Calculations on Re6BeB2 [Fddd] with r²SCAN yield a mass density of 18.16 g cm⁻³, an energy above the lowest-energy combination of other phases of 7 meV/atom, an E_coh of 7.10 eV atom⁻¹ and an electronic DOS g(EF) of 0.52 per eV per atom. With r2SCAN+rVV10, we obtain for K₃BiBr₆ [P2₁/c] a rigidity modulus of 6 GPa and a Young's modulus E of 15 GPa. With r2SCAN+U, we obtain for KNiO2 [I-42d] a mass density of 3.63 g cm⁻³. With r2SCAN+rVV10, we obtain for BaBe2N2 [P4/mbm] a cell volume per atom of 13.3 A^3/atom. Calculations on CsSmMnSe₃ [Cmcm] with r2SCAN linear response, mean field yield a mean-field Néel temperature T_N from linear-response theory of 198 K. With the Bethe-Salpeter equation (on r2SCAN's bands), we obtain for LiBF₄ (lithium tetrafluoroborate) [I4₁/a] a Bethe-Salpeter binding energy Eb of the first singlet exciton of 2.288 eV, an energy of the first bright exciton relative to the lowest singlet exciton of 0.000 meV, a total oscillator strength of the first bright excitonic transition of 1.83 per nm³, an oscillator strength f of the lowest-energy bright exciton, maximized over light polarization of 2.7 per nm³ and a ΔEST of 219.5 meV. With HSE06, we obtain for NaTl₃Be₂F₈ [P-3m1] a theoretical band gap of 5.22 eV. Calculations on LiRhSiO₄ [Pnma] with r²SCAN yield a formation energy per atom of -2.08 eV atom⁻¹. With r2SCAN+rVV10, we obtain for La₂Pd₂Pb [P4/mbm] a mass density of 9.32 g cm⁻³, an energy above the lowest-energy combination of other phases of -46 meV/atom, an E_coh of 4.99 eV atom⁻¹ and an electronic DOS g(EF) of 0.52 per eV per atom. Calculations on NaBiV2O6 [P4mm] with r²SCAN yield a formation energy per atom of -2.20 eV atom⁻¹. With HSE06, we obtain for KYMgTe₃ [Cmcm] a theoretical band gap of 2.43 eV. With r2SCAN+U, we obtain for HgFe₂O₄ (mercury ferrite) [Fd-3m] a mass density of 7.31 g cm⁻³ and an energy above the lowest-energy combination of other phases of 64 meV/atom. Calculations on ZnHfO₃ [R3c] with r²SCAN yield a theoretical band gap of 4.24 eV. Calculations on AgMnCl₄ [P2₁/c] with r2SCAN+U+rVV10 yield a maximum on-site magnetic moment of 4.26 μ_B, a magnetisation μ0M of 0.35 T, an absolute DOS spin polarization at EF of 88 % and an energy by which FM order is favored over the best competing order of 22.3 meV per magnetic atom. With r2SCAN+rVV10, we obtain for YbYAs [I4/mmm] a mass density of 7.84 g cm⁻³, an energy above the lowest-energy combination of other phases of 87 meV/atom, an E_coh of 4.36 eV atom⁻¹ and an electronic DOS g(EF) of 0.81 per eV per atom. Calculations on LaMg₂H₇ [P4₁2₁2] with r²SCAN yield a mass density of 3.30 g cm⁻³, an energy above the lowest-energy combination of other phases of 12 meV/atom and an E_coh of 2.79 eV atom⁻¹. In the lab, it shows a density of 3.349 g/cm³. With HSE06, we obtain for Cu₂CoSiS₄ [I-42m] a theoretical smallest direct band-gap energy Eg,dir of 2.29 eV. Calculations on AgInSnS₄ [Imma] with HSE06 yield a theoretical smallest direct band-gap energy Eg,dir of 1.62 eV. Calculations on BiGeTaO6 [C2] with r2SCAN+rVV10 yield a mass density of 8.83 g cm⁻³, an energy above the lowest-energy combination of other phases of 51 meV/atom and an E_coh of 5.79 eV atom⁻¹. Calculations on Nb₄SiTe₂S₂ [I4/mmm] with r2SCAN+rVV10 yield a magnetization M of 0.00 μ_B/atom. With a fit to the RPA's screening (on r2SCAN's bands), we obtain for monoclinic thallium gallium disulfide an inverse screening length μ of 1.21 Å⁻¹. Calculations on LiCuMgS2 [P21/m] with r2SCANh yield a magnetization M of 0.00 μ_B/atom. With r²SCAN, we obtain for PuNi4Cd [F-43m] (element: H) an average H binding energy at interstitial sites of 0.10 eV atom⁻¹, a volumetric strain ΔV/V0 due to filling with H of 5.0 %, a number of H atoms inserted per formula unit of 1, an energy above competing phases after full H insertion of 43 meV/atom and a volume increase per H atom of 4.3 Å^3. With r2SCAN+D4, we obtain for Pt2Te3 [R-3m] a mass density of 10.67 g cm⁻³ and an electronic DOS g(EF) of 0.26 per eV per atom.